Computed values

corundum-type gallium(III) oxide, (10-10) in-plane biaxial strain of -2.4% by DFT-HSE06 -> lattice constant c 13.14 Å, density 6.619 g/cm³, mean distance to the nearest neighbour 1.896 Å, shortest distance from O to its first shell of neighbours 1.888 Å, longest distance from O to its first shell of neighbours 2.104 Å, strain normal to the (10-10) plane 2.093 %; vs expt.: unstrained Ga2O3 (α (corundum type), R-3c): a = 4.979, c = 13.429 Å (297 K, X-ray diffraction), density 6.4762 g/cm³ (297 K, X-ray density)
BaHgAsF [P4/nmm, no. 129], under 4.5 GPa pressure by DFT-r2SCAN (remark: doubtful) -> lattice constant c 8.884 Å
L10 NiPt, (100) in-plane biaxial strain of +2.4% by DFT-PBEsol -> lattice constant c 3.662 Å, density 15.93 g/cm³, mean distance to the nearest neighbour 2.633 Å, shortest distance from Ni to its first shell of neighbours 2.633 Å, longest distance from Ni to its first shell of neighbours 2.744 Å, strain normal to the (100) plane -1.734 %
Lu [P63/mmc], +0.75% uniaxial strain along [11-20] by DFT-r2SCAN -> lattice constant c 5.445 Å, density 9.980 g/cm³, mean distance to the nearest neighbour 3.395 Å, shortest distance from Lu to its first shell of neighbours 3.395 Å, longest distance from Lu to its first shell of neighbours 3.531 Å, mean transverse strain -0.170 %; vs expt.: unstrained Lu (hexagonal, P63/mmc): a = 3.505, c = 5.553 Å, density 9842 kg/m³